Computed values

KAsSe<sub>3</sub> in Immm, #71 was studied in HSE06, where its calculated smallest direct gap equals 1.144 eV.
Within TM, Al<sub>2</sub>SSe<sub>2</sub> in I4<sub>1</sub>md, #109 (under an applied pressure of 4 GPa) is found to have a mean electron effective mass of 0.35 m_e.
PdZrF<sub>6</sub> (palladium zirconium fluoride) in I4/m, #87 (constrained to the CuZrF<sub>6</sub> lattice) was studied in PBEsol, where its density of states within about 0.2 eV of the Fermi level equals 0.865 states/eV per atom.
TaOI<sub>3</sub> (tantalum oxytriiodide) in C2/m, #12 was studied in rev-vdW-DF2 (remark: doubtful), where its hole mass (harmonic mean over directions) equals 0.866 m_e.
Within PET-OMat-S (machine-learned potential), B<sub>2</sub>Al<sub>5</sub>As<sub>4</sub>Sb<sub>3</sub> in R3m, #160 is found to have a volume of 23 Å³/atom.
In<sub>2</sub>S<sub>3</sub> (indium sulphide) in Cc, #9 was studied in r2SCAN, where its hole mass (harmonic mean over directions) equals 0.810 m_e.
Within PBEsol, Pd$_{4}$NiIr in Amm2 (under biaxial strain of +1.5% in the (001) plane, other dimensions fixed) is found to have a mean distance to the nearest neighbour of 2.669 Å, a shortest distance from Ir to its first shell of neighbours of 2.696 Å and a longest distance from Ir to its first shell of neighbours of 2.781 Å.
beta-zinc pyrovanadate was studied in HSEsol, where its calculated smallest direct gap equals 4.114 eV.